Calculated properties

MACE-MPA-0 (machine-learned potential) gives RuCoNiGe$_6$ in C2/m, #12 a G$_{VRH}$ of 32.46 GPa, a Young's modulus E in the Hill approximation of 89.64 GPa, a highest Γ-point phonon frequency of the simulation cell of 217.9 1/cm and a total energy with respect to the Imm2-ordered phase of 2.956 meV per atom.
rSCAN predicts that MnNiP in P$\bar{6}$2m, #189 ((10$\bar{1}$0) biaxial strain, ε = +2.4%) has a net magnetization of 1.01 μB/atom.
PET-OMAD-S (machine-learned potential) predicts that PdAu in R$\bar{3}$m, #166 (biaxially strained by -1.5% in the (10$\bar{1}$0) plane, cell otherwise fixed) has an E$_{strained}$ − E$_{unstrained}$ of 9.085 meV per atom and a mean in-plane stress σ$_∥$ (positive = tensile) of -6.469 GPa.
MACE-MPA-0 (machine-learned potential) predicts that Fe$_2$Co$_3$Pt in Cmmm, #65 (ε_[001] = -3%, uniaxial) has an E$_{strained}$ − E$_{unstrained}$ of 3.491 meV per atom and a tension-positive uniaxial stress of -3.208 GPa.
optB88-vdW gives Au$_2$ZnSiSe$_4$ in I$\bar{4}$, #82 a volume per atom of 24.8 Å³ per atom.
DFT (r2SCAN) gives ordered Hf$_{0.5}$Ti$_{0.5}$O$_2$ in Cm, #8 ((010) biaxial strain, ε = +2%) (remark: doubtful) a m$_h$* (harmonic average over directions) of 4.526 m_0.
DFT-PBE gives Fe$_3$Pt$_2$Co$_3$ in P$\bar{4}$m2, #115 ((001) biaxial strain, ε = -1%) a volume per atom of 12.5 Å³ per atom.
HSE06@PBE predicts that aluminum niobate in P$\bar{4}$m2, #115 has a calculated direct gap E$_g$,dir of 4.240 eV.